First-principles data

According to r2SCAN+rVV10, the reaction Ge-Se + HCl → Ge-Cl + H-Se of one molecule with one Ge-Se bond in amorphous GeSe (at one 2.43 Å bond picked as typical, with the attacked Ge bonded to 2 Se and 1 Ge, and the leaving Se to 2 Ge at an angle of 104° to the bond) (remark: a learned potential made the glass) has a calculated E_g(Γ) before the molecule arrives of 1.00 eV and a calculated E_g(Γ) of the cell in the reactant complex of 0.94 eV.